NiPd3Se6 in R3 | r²SCAN | net spin moment: 0.00 μB per atom
CaMg2Au4In in R-3m | r²SCAN | DOS(EF): 0.32 per eV per atom